DFT results

crystal & space group & theory & remark & result \\
\hline
Fm-3m ZrN(100) on P-3m1 Ag2BaS2(0001) & - & r2SCAN+rVV10 & - & shortest distance across 2.48 Å; interface dipole -1.23 eV \\
cubic Laves phase YRh2(110)/cubic Cs2PtCl6(110) & - & r2SCAN+rVV10 with HSE06 band edges & this method failed a lab check: a barrier's change between two metals on one substrate & electron barrier 0.415 eV; hole barrier 2.74 eV \\
cubic CaTe(100) grown on tetragonal PbTiO3(100) & - & r2SCAN+rVV10 with HSE06 band edges & - & valence offset (film less substrate) 2.16 eV; conduction offset (film less substrate) 1.33 eV \\
tetragonal YPO4(100) grown on hexagonal MoTe2(0001) & - & r2SCAN+rVV10 with HSE06 band edges & - & valence offset (film less substrate) -3.37 eV; conduction offset (film less substrate) 3.29 eV \\
TiO2(112) [I41/amd]/scheelite-type CaWO4(001) stack & - & r2SCAN+rVV10 & - & work of separation 1.60 J/m²; shortest distance across 2.15 Å; interface dipole 0.968 eV \\
Pt(111) on La-ended La2SiO5(010) (X1 oxyorthosilicate structure) & - & r2SCAN+rVV10 with HSE06 band edges & - & electron barrier 3.36 eV \\
Pmmn Cu3Sn(100) on Cmce KO(111) & - & r2SCAN+rVV10 & - & shortest distance across 3.13 Å; interface dipole 2.62 eV \\
tetragonal NbTe4(100)/cubic AuZn(110) stack & - & r2SCAN+rVV10 & - & work of separation 0.841 J/m²; shortest distance across 2.73 Å; contact potential -0.0595 eV \\
hexagonal Hf5GaSn3 & #193 & DFT-r2SCAN & - & work of adhesion to MgO(001) by r2SCAN 0.65 J/m² \\
Fm-3m TaC(100) on P21/m NbSe3(10-1) & - & r2SCAN+rVV10 & - & work of separation 0.754 J/m²; shortest distance across 2.64 Å; contact potential -1.10 eV \\
rhombohedral NiBr2(0001)/hexagonal MoSe2(0001) stack & - & r2SCAN+rVV10 & - & work of separation 0.248 J/m²; shortest distance across 3.62 Å; interface dipole 0.0289 eV \\
hexagonal PdTe(10-10)/rhombohedral NaN3(01-12) stack & - & r2SCAN+rVV10 & - & shortest distance across 3.32 Å; interface dipole 0.416 eV \\
VN(100)/ML WSi2N4 contact & - & r2SCAN+rVV10 & - & unrelaxed work of separation 0.437 J/m²; spacing 3.22 Å; work function of the contact 3.79 eV; change of vacuum level on adding the sheet -0.248 eV \\
face-centered cubic Al(100)/NaCl-type NdN(100) stack & - & r2SCAN+rVV10 & - & shortest distance across 1.86 Å; interface dipole 1.56 eV \\
tetragonal Mo2N(101)/half-Heusler DyNiSb(110) & - & r2SCAN+rVV10 with HSE06 band edges & this method failed a lab check: a barrier's change between two metals on one substrate; 4f levels left out & electron barrier 0.307 eV; hole barrier 0.125 eV \\
cubic GeTe(100)/cubic BaSnO3(100) stack & - & r2SCAN+rVV10 & - & work of separation 1.07 J/m²; shortest distance across 2.13 Å; interface dipole 0.499 eV \\